First-principles data

wurtzite AlN in P63mc, Tc on Al's site, charge +1, spin 1/2, about Cs symmetry, nucleus: N with 1 Tc at 1.90 Å and 3 Al at 1.92 to 1.95 Å, 1.9 Å from the atom with the most spin
functional: DD-PBE0 on HSE06 geometries
¹⁴N isotropic hyperfine coupling constant: -1.14 MHz
dipolar hyperfine coupling T of ¹⁴N (A∥ = A_iso + 2T): 4.02 MHz
quadrupolar coupling constant CQ for nitrogen-14: 0.70 MHz
spin-up minus spin-down electron count in the atom's Voronoi cell: 0.070 electrons